Calculated properties

Ba(ClO₄)₂·3H₂O (space group P6₃/m) | DFT-r2SCAN | effective mass of holes in the a–b plane: 28 m₀ | c-axis hole effective mass: 3.7 m₀
Sr₂SnTe₂S₂ (space group P2₁/m) | r²SCAN+rVV10 | m_h* (∥ b): 0.26 m₀ | valence-band hole effective mass at an angle of 2° to the reciprocal axis a*: 1.1 m₀ | m* of holes at 2° from the c-axis: 1.2 m₀
Ba2MnV2O8(OH) (space group P21/m) | r²SCAN+U | m_h* (∥ b): 1.5 m₀ | valence-band hole effective mass at an angle of 15° to the reciprocal axis a*: 23 m₀
Na₂LiCdBr₅ (space group Cmc2₁) | r²SCAN+rVV10 | m_h* (∥ b): 0.93 m₀ | m_h* (∥ a): 2.2 m₀ | c-axis hole effective mass: 2.8 m₀
Rb₄Hf₅O₁₂ (space group P-3m1) | DFT-r2SCAN | effective mass of holes in the a–b plane: 1.6 m₀
Ca₄MnFe₃Si₁₀O₃₀ (space group P1) | r²SCAN+U | valence-band hole effective mass at an angle of 8° to the reciprocal axis a*: 8.4 m₀ | effective mass of holes at 7° to the b-axis: 16 m₀
K2Cd2PoO6 (space group C2/m) | DFT-r2SCAN | m_h* (∥ b): 3.2 m₀ | valence-band hole effective mass at an angle of 8° to the reciprocal axis a*: 7.9 m₀ | m* of holes at 8° from the c-axis: 33 m₀
Rb2K3TlF6 (space group C2/m) | DFT-r2SCAN | m_h* (∥ b): 2.1 m₀ | m* of holes at 2° from the c-axis: 20 m₀
Rb₂PdI₂Cl₂ (space group Pmm2) | r²SCAN+rVV10 | m_h* (∥ a): 0.88 m₀ | m_h* (∥ b): 5.3 m₀ | c-axis hole effective mass: 18 m₀
rubidium peroxide (space group Immm) | DFT-r2SCAN | m_h* (∥ b): 2.2 m₀ | c-axis hole effective mass: 3.2 m₀ | m_h* (∥ a): 4.1 m₀
C₁₄H₁₀O₄N₂ (space group P-1) | r²SCAN+rVV10 | hole effective mass along [110]: 6.2 m₀
MgAm₂(BO₃)₂ (space group C2/m) | DFT-r2SCAN | m_h* (∥ a): 1.8 m₀ | m_h* (∥ b): 3.3 m₀
C12H12N2O8U (space group P-1) | r²SCAN+rVV10 | hole effective mass along a direction 8° from [111]: 3.2 m₀ | m_h* (3° from a): 4.5 m₀ | hole effective mass along a direction 17° from [01−1]: 22 m₀
KNaCuSi₄O₁₀ (space group P-1) | DFT-r2SCAN | m_h* (12° from a): 7.0 m₀ | m* of holes at 14° from the c-axis: 29 m₀
Zn₂HfCl₈ (space group C2/m) | r²SCAN+rVV10 | m_h* (∥ b): 0.86 m₀ | m* of holes at 8° from the c-axis: 4.0 m₀ | valence-band hole effective mass at an angle of 8° to the reciprocal axis a*: 20 m₀
SrYCr₂O₈ (space group F222) | r²SCAN+U | m_h* (∥ a): 5.2 m₀ | c-axis hole effective mass: 6.7 m₀